With HSE06, we obtain for Si substituting for Hf next to La substituting for Hf in o-HfO2 (Pca2_1) (charge 0, spin 1/2, about C1 symmetry, nucleus: Hf with 7 O at 2.05 to 2.31 Å, 2.16 Å from the atom with the most spin) (remark: a lower, rearranged state exists; the electron may be partly the host's own; the isotropic part lacks core polarization) an isotropic component of the ¹⁷⁷Hf hyperfine tensor of -4.18 MHz and a dipolar ¹⁷⁷Hf hyperfine coupling constant T (A∥ = a_iso + 2T) of 2.11 MHz.